S3SeZn4 (space group P-43m), F_Se defect, alloy with ordered site occupancies; HSE06 hybrid DFT; closest fluorine–zinc distance, charge state +1: 2.06 Å; F dopant offset from the lattice site at q = +1: 0.42 Å; closest fluorine–zinc distance, charge state -1: 1.96 Å; F dopant offset from the lattice site at q = -1: 1.11 Å